Calculated properties

thermal ALD of NiSi on Ni/Si-terminated NiSi(010) (axes b < a < c) from Ni(CH2CHCH2)Cp, then SiCl4, then H2, doses: 10 Pa for 2 s then 100 Pa for 10 s then 100 Pa for 10 s, with 5 s purges
functional: a mean-field microkinetic model on rev-vdW-DF2 (worse than guessing on published processes)
remark: this model missed its lab check; growth from the precursor alone may be false; the precursor already loosens a ligand as it lands; the model has no sink for the precursor's carbon, so any that stays limits growth; saturation is unsure, as dense layers rebuild the surface; no growth of NiSi, with solid C favoured; that may be false, as this functional puts deposition too far uphill; a gap in growth may be false, as a full layer can jam in the model
net Ni loading per cycle at T = 200 °C: 0.011 atoms/nm²
net Si loading per cycle at T = 200 °C: 0.00 atoms/nm²